{"compound": "orthorhombic lead zirconate", "system": "Re-for-Pb substitution, 4h lattice site, first shell of 8 O atoms, mean neighbour separation 2.73 Å", "method": "r2SCAN", "remark": "the spin is unsure", "unpaired electrons (charge +5)": 0.0, "unpaired electrons (charge +4)": 1, "unpaired electrons (charge +3)": 2, "unpaired electrons (charge +2)": 3, "unpaired electrons (charge 0)": 3, "unpaired electrons (charge -1)": 2}
{"compound": "amorphous 1:3:6 indium-gallium-zinc oxide", "system": "O atom (bonded to 3 Ga and 1 Zn at 1.86 to 2.29 Å), non-defective cell, melt-quench realization 5", "method": "LAK on r2SCAN geometries", "remark": "such values missed their lab check; a learned potential made the glass", "quadrupole coupling C_Q of ¹⁷O [MHz]": 2.62}
{"compound": "Ag segregated at the Σ9 (221)[1-10] symmetric tilt grain boundary in fcc Rh", "system": "solute swapped for a Rh atom 1.7 Å from the plane of the boundary, one per 0.87 nm² of boundary area", "method": "r2SCAN", "remark": "this method missed its lab check", "segregation energy from a substitutional site in bulk Rh (negative if bound) [eV]": -0.35}
{"compound": "pristine Al(111)", "system": "O atom (bonded to C, and to Al of the surface) of intact adsorbed hexafluoroacetylacetone (enol), adsorbate coverage of 0.91 per nm²", "method": "r2SCAN ΔSCF on r2SCAN+rVV10 geometries", "remark": "not checked against measurements", "core-level O 1s binding-energy shift (relative to O bonded to C in gaseous Hhfac, after adding the adsorbate-free surface's work function) [eV]": -3.23, "initial-state part of the O 1s shift (relative to O bonded to C in gaseous Hhfac, after adding the adsorbate-free surface's work function) [eV]": -1.00, "final-state (screening) part of the O 1s shift (relative to O bonded to C in gaseous Hhfac, after adding the adsorbate-free surface's work function) [eV]": -2.23}
{"compound": "chlorinated α-Al2O3(0001) (5.1 nm⁻² terminal Cl, 5.1 nm⁻² μ-OH)", "system": "reaction O-H* + Ta(NMe2)5 → O-Ta(NMe2)4* + HNMe2 (first ligand exchange), lateral cell area of 1.37 nm²", "method": "r2SCAN+rVV10", "remark": "other bonds change too", "zero-point correction to the reaction energy (from the separated reactants to the separated products) [eV]": 0.03}
{"compound": "vapor-phase exchange reaction of WCl6 with SiH3N(CH3)2 yielding W(N(CH3)2)Cl5 and SiH3Cl", "method": "ωB97X-D3(BJ)", "reaction entropy at 298 K and 1 bar [J/(mol K)]": 1.8}
{"compound": "substitutional tantalum on an nickel site in a-Ni50Ta50", "system": "averaged over sites", "method": "PBEsol on r2SCAN geometries", "remark": "not checked against measurements; a learned potential made the glass; only 2 sites gave a value", "substitution energy (against bulk Ta and bulk Ni) [eV]": 1.07}
{"compound": "the reaction Ir(CH2CHCH2)(CO)3* → Ir(CH2CHCH2)(CO)2* + CO* on Ir(111) precovered with 5.6 NH per nm²", "system": "1.61 nm² cell", "method": "rev-vdW-DF2", "remark": "this method missed its lab check on clean surfaces' barriers; a bond is so stretched that an adsorbate may be little more than its pieces; a ligand is bound by another atom than usual; the layer rearranges into a higher form than its reference, and a lower one may exist; an adsorbed state may be short-lived; the layer has a lower arrangement that the search missed; the search may have missed a lower arrangement of the layer", "activation barrier from the adsorbed reactant [eV]": 0.00}
{"compound": "a 6-atom Fe cluster on bare GaAs(110)", "system": "lowest form found, unreacted with the surface", "method": "HSE06+D3(BJ)//r2SCAN+rVV10", "remark": "the same calculation in r2SCAN+rVV10 missed its lab check; includes a change of depth between the clusters; a larger cell may hold a lower, longer shape; rests on an intact structure that is metastable against reacting with the surface", "energy to split into adsorbed clusters of 4 and 2 atoms [eV]": 0.94}
{"compound": "triclinic Ge4Se3S", "space_group": "P-1", "system": "interstitial Ag atom, ordered structure, atoms exchanged with the bulk elements", "method": "rev-vdW-DF2 with HSE06 band edges", "remark": "a lower state may be missing; not checked against measurements", "formation energy with Fermi level in mid gap [eV]": 1.24, "most stable charge with Fermi level in mid gap [e]": 1}
{"compound": "4H-silicon carbide", "system": "Si-F pair (Si(C)–F(C)), 4H polytype, charge -1, on the C site with 4 Si at 1.89 Å, atom: Si with 4 Si at 2.17 to 2.21 Å, part of the defect", "method": "HSE06 ΔSCF on r2SCAN geometries", "remark": "such values missed their lab check; the frozen core may make Si's shifts 10 to 20% too large", "core-level Si 2p binding-energy shift (relative to the mean over Si's sites in the perfect crystal) [eV]": -3.18}
{"compound": "F⁻-mediated splitting of Sc(OH)F(H2O)-OSc(OH)2(H2O) (Sc2O3 model cluster) at its Sc–O bond under aqueous conditions", "system": "plus 3 explicit H2O, etchant conc. 1 M, route beginning with attachment of the incoming group to the metal", "method": "r2SCAN-D4/SMD//B3LYP-D4", "remark": "this method missed its lab check; includes the metal's uptake of water; the metal may hold too few waters; forms with a further bridge, which can be much lower, were left out", "Gibbs energy of the first transition state relative to the separated reactants (Sc-F forms, 25 °C) [kJ/mol]": -36.4, "Gibbs energy of the second transition state relative to the separated reactants (Sc-O breaks, 25 °C) [kJ/mol]": -50.3}
{"compound": "CH3CHCHC* dissociation to CH2CHCHC* and H* on C54-phase TiSi2(131) with mixed Si/Ti termination (indexed with a < b < c)", "method": "harmonic transition-state theory on RPBE//rev-vdW-DF2", "log10 of the forward rate constant in s⁻¹ (200 °C)": 7.2, "log10 of the forward rate constant in s⁻¹ (300 °C)": 8.2, "log10 of the forward rate constant in s⁻¹ (400 °C)": 8.9, "log10 of the backward rate constant in s⁻¹ (300 °C, per site at unit coverages)": 8.9}
{"compound": "non-crystalline Ga2O3", "system": "Ga atom (bonded to 5 O at 1.89 to 2.08 Å), non-defective cell, melt-quench realization 5", "method": "LAK on r2SCAN geometries", "remark": "such values missed their lab check; a learned potential made the glass", "quadrupole coupling C_Q of ⁷¹Ga [MHz]": -16.8}
{"compound": "bare monoclinic ZrO2(001)", "system": "etch step *ZrBr + HBr(g) → *ZrBr-Br + H (on 1 O), where Br is shared with Zr (HBr splitting its H-Br bond; once the site has reacted with 1 HBr), 1.07 nm² cell", "method": "r2SCAN+rVV10", "remark": "the saddle may be that of another motion; the surface is metastable, as it has a lower form", "Zr-Br distance at the transition state (a bond that the reaction forms) [Å]": 4.26, "Br-H distance at the transition state (a bond that the reaction breaks) [Å]": 1.43, "lower bound on the transition state's imaginary frequency [cm-1]": 211}
{"compound": "fluorinated monoclinic HfO2(-111) surface (18.3 F/nm²)", "system": "S atom (bonded to H and C, and to Hf of the surface) of intact adsorbed MeSH, adsorbate coverage of 0.76 per nm²", "method": "r2SCAN ΔSCF on r2SCAN+rVV10 geometries", "remark": "not checked against measurements; the surface is metastable, as it has a lower form; a bond of the surface opens", "core-level S 2p3/2 binding-energy shift (relative to S bonded to H and C in gaseous MeSH) [eV]": 0.58, "initial-state part of the S 2p3/2 shift (relative to S bonded to H and C in gaseous MeSH) [eV]": 2.12, "final-state (screening) part of the S 2p3/2 shift (relative to S bonded to H and C in gaseous MeSH) [eV]": -1.54}
{"compound": "amorphous CaMgSi2O6", "system": "reaction Ca-O + H2 → Ca-H + H-O of one molecule with one Ca-O bond, at one 2.47 Å bond picked as typical, with the attacked Ca bonded to 5 O, and the leaving O to 1 Si, 2 Mg and 1 Ca at angles of 92°, 97° and 117° to the bond", "method": "r2SCAN+rVV10", "remark": "this method missed its lab check on reaction energies; a learned potential made the glass; other bonds change too; the search is unsure in glasses with a metal; includes a lasting rearrangement of the glass", "free energy of reaction (each gas at 1 bar, 25 °C) [eV]": 2.78, "free energy of reaction (each gas at 1 bar, 400 °C) [eV]": 3.26, "free energy of reaction (each gas at 1 bar, 900 °C) [eV]": 3.91}
{"compound": "Cl-passivated 2×1 Si(100) surface with each dimer atom capped by a single Cl", "system": "one impact of a neutral 25 eV Xe atom, straight down the normal, aimed 1.91 Å off the Si atom sitting 1.2 Å below the top and 0.14 Å off the Si atom sitting 2.5 Å below the top, slab at 0 K", "method": "r2SCAN molecular dynamics", "remark": "one trajectory, not a mean", "greatest depth of the Xe (below the host's highest atom, negative above it) [Å]": 3.53, "closest approach of the projectile to any Cl atom [Å]": 2.76, "closest approach of the projectile to any Si atom [Å]": 2.20, "greatest recoil energy of any of the slab's Si atoms [eV]": 4.10, "greatest recoil energy of any of the slab's Cl atoms [eV]": 0.76}
{"compound": "second transition state in the aqueous cleavage of the Si-C bond of Si(OH)-CH2 at a corner of the cage Si4(CH2)6, whose other corners bear H (a cluster model of SiC) by OH⁻", "system": "3 further explicit waters, etchant at 1 mol/L, associative path; at this point: Si-C breaks and H transfer", "method": "B3LYP-D4/C-PCM", "Si-C distance (bond to the leaving group) [Å]": 2.833, "magnitude of the imaginary frequency [cm-1]": 238}
{"compound": "GaN/SiO2 heterostructure formed on the polar surfaces of GaN", "system": "Ga atom (bonded to 3 N at 1.90 to 1.91 Å and 1 S at 2.25 Å; bonded to the added S; 1.5 Å into the GaN from the interface at the N face (000-1) of GaN) at an N dangling bond (backed by three Ga) with S in place of the N (charge 0; 0.4 Å into the GaN from the interface at the N face (000-1) of GaN) in a stack", "method": "r2SCAN ΔSCF on HSE06 geometries", "remark": "atoms' shifts narrowly missed their lab check; one small model of the interface", "core-level Ga 2p binding-energy shift (relative to the same atom without the defect) [eV]": 0.04}
{"compound": "Mg atom dissolved interstitially in amorphous Hf41Si11N48", "system": "atom relaxed after insertion at the largest voids, unweighted mean over sites", "method": "r2SCAN", "remark": "not checked against measurements; a learned potential made the glass", "solution energy (against bulk Mg) [eV]": 0.47}
{"compound": "elementary step MoO2Br2* → MoO2Br* + Br* on O-covered Mo(321) with 10.8 preadsorbed O atoms per nm²", "system": "lateral cell area: 1.11 nm²", "method": "optB88-vdW//rev-vdW-DF2", "remark": "the same calculation in rev-vdW-DF2 missed its lab check on clean surfaces' barriers; the layer rearranges into a higher form than its reference, and a lower one may exist", "activation barrier from the adsorbed reactant [eV]": 0.49, "energy of the transition state relative to the gas-phase reactant [eV]": -2.89}
{"compound": "Ge(111), with one Br on each top Ge atom", "system": "etch step (*Ge)3GeBr + HF(g) → (*Ge)2GeBrF + *GeH (HF breaking the Ge-Ge back bond), 1.25 nm² cell", "method": "r2SCAN+rVV10", "remark": "not checked against measurements", "adsorption energy before reaction (negative if bound) [eV]": -0.22, "reaction energy (from the separated reactants to the product, at the best site found) [eV]": 1.17}
{"compound": "clean Si0.5Ge0.5(001)-(2×1) strained to Si (−2.0%)", "system": "reaction BH3(g) → BH2* + H* (dissociative adsorption; BH2 goes to the Ge atom and H to the Si atom) at the two atoms of one dimer (bare Si and bare Ge), lateral cell area of 2.36 nm²", "method": "HSE06-D3(BJ)//r2SCAN+rVV10", "remark": "not checked against measurements; one random arrangement of the alloy", "adsorption energy before reaction (negative if bound) [eV]": -1.74}